* a-InGaZnO$_{4}$ obtained at a quenching rate of 3 K ps⁻¹, O atom (bonded to 1 Ga and 2 Zn; to 1 In, 1 Ga and 2 Zn without the defect; 1.67 Å from the defect) at interstitial H (charge +1; as a hydroxyl; nearest metals Ga at 2.4 Å, In at 2.6 Å, Zn at 2.7 Å, Zn at 2.7 Å and Ga at 2.9 Å): HSE06 on r2SCAN geometries (remark: such values missed their lab check; a learned potential made the glass) ¹⁷O quadrupole coupling constant (C_Q) 3.89 MHz